Formula	Symmetry	Functional	Formation energy [eV atom⁻¹]
AsBiMnO₅	P1̄	r2SCAN+U	-1.7